Calculated properties

4H polytype of SiC containing 10^19.05 Al dopant atoms/cm³ after 1600 °C growth in a 10^−4 bar hydrogen ambient with anion share 1 followed by annealing at 1250 °C by HSE06 defect energies in mass action (remark: hydrogen from H2 or its compound with the anion, whichever gives it the lower chemical potential) → log10 p (cm^-3) 17.87, compensating charge density (log10 of the value in cm⁻³) 14.54, log₁₀(solubility/cm⁻³) 19.47, thermodynamic supersaturation -0.289 eV